Formula; Symmetry; Functional; Magnetization M [Bohr magnetons per atom]
Cd(OH)2·2H2O; C2/m; r2SCAN+rVV10; 0.0
Mo3Sc2Ge4; Pnma; r2SCAN; 0.0
rubidium dititanate; C2/m; r2SCAN; 0.0
Pt3OsB; P-3m1; r2SCAN; 0.0
uranium trioxide; Pm-3m; r2SCAN+rVV10; 0.0
LaPb2F7; Imm2; r2SCAN; 0.0
InNaTe2O8; C2/m; r2SCAN; 0.0
Ir2Sc; P6_3/mmc; r2SCAN; 0.0
AlCu4Y; Cmmm; r2SCAN; 0.0
OsScSi; P-62m; r2SCAN; 0.0
LiI·H2O; Cmcm; r2SCAN; 0.0
2H-aluminum phosphide; -; HSE06+D3; 0.0
ThSiSe; I4/mmm; r2SCAN; 0.0
HfCuCsBr6; P1; r2SCAN+rVV10; 0.0
Mg2GeS4; Fd-3m; r2SCAN; 0.0
Pt3Zr3Sc2; Cmcm; r2SCAN; 0.0